a shorted capacitor of wurtzite Al0.67Sc0.33N (0001) between Mo(110) electrodes, 8 cation planes thick, ordered alloy with zigzag chains of the rarer cation, bcc Mo strained to fit the film, abrupt single-domain model, with Al in place of all the outermost cations at its top interface, polarized toward the top interface, planes counted from the interface that the polarization points away from | r²SCAN+rVV10 (remark: not checked against measurements) | out-of-plane polar cation-anion offset in cation plane 7 0.52 Å | out-of-plane polar cation-anion offset in cation plane 8 0.53 Å
t-KNbO3(001) (space group P4mm) between Ni-terminated NiAl(001) electrodes in short circuit, 16 cation planes thick, ending in NbO2 below and KO above, CsCl-type NiAl strained to fit the film, abrupt single-domain model, polarized toward the top interface, reached by spontaneous reversal from the opposite polarity, planes counted from the interface that the polarization points away from | r²SCAN+rVV10 (remark: not checked against measurements) | out-of-plane polar cation-anion offset in cation plane 7 0.15 Å | out-of-plane polar cation-anion offset in cation plane 8 0.10 Å | out-of-plane polar cation-anion offset in cation plane 9 0.15 Å | out-of-plane polar cation-anion offset in cation plane 10 0.10 Å | out-of-plane polar cation-anion offset in cation plane 11 0.15 Å | out-of-plane polar cation-anion offset in cation plane 12 0.10 Å
hexagonal wurtzite ZnO(0001) slab between the Zr-terminated (111) surfaces of two ZrN electrodes shorted together, 8 cation planes thick, rock-salt ZrN strained to fit the film, single domain, planes counted from the interface that the polarization points away from | r²SCAN+rVV10 (remark: not checked against measurements; an interface reacted) | out-of-plane polar cation-anion offset in cation plane 7 0.73 Å | out-of-plane polar cation-anion offset in cation plane 8 -2.01 Å
short-circuited Al(001)/PbZr0.5Ti0.5O3(001)/Al(001) capacitor with a tetragonal P4mm film, 16 cation planes thick, ending in (Zr,Ti)O2 below and PbO above, ordered alloy, fcc Al strained to fit the film, abrupt single-domain model, polarized away from the top interface, planes counted from the interface that the polarization points away from | r²SCAN+rVV10 (remark: not checked against measurements) | out-of-plane polar cation-anion offset in cation plane 7 0.46 Å | out-of-plane polar cation-anion offset in cation plane 8 0.34 Å | out-of-plane polar cation-anion offset in cation plane 9 0.46 Å | out-of-plane polar cation-anion offset in cation plane 10 0.34 Å | out-of-plane polar cation-anion offset in cation plane 11 0.46 Å | out-of-plane polar cation-anion offset in cation plane 12 0.34 Å
hexagonal wurtzite Al0.67Sc0.33N(0001) slab between the Ti-terminated (111) surfaces of two TiN electrodes shorted together, 8 cation planes thick, ordered alloy with zigzag chains of the rarer cation, rock-salt TiN strained to fit the film, single domain, with 1/3 O added for each outermost cation at its top interface, polarized toward the top interface, planes counted from the interface that the polarization points away from | r²SCAN+rVV10 (remark: not checked against measurements; the electrode is strained by up to 5.6%) | out-of-plane polar cation-anion offset in cation plane 7 0.52 Å | out-of-plane polar cation-anion offset in cation plane 8 0.56 Å
Ru(0001)/w-AlN(0001)/Ru(0001) junction in short circuit, 8 cation planes thick, hcp Ru strained to fit the film, abrupt single-domain model, with 2/3 N added for each outermost cation at its top interface, polarized toward the top interface, planes counted from the interface that the polarization points away from | r²SCAN+rVV10 (remark: not checked against measurements) | out-of-plane polar cation-anion offset in cation plane 7 0.59 Å | out-of-plane polar cation-anion offset in cation plane 8 0.59 Å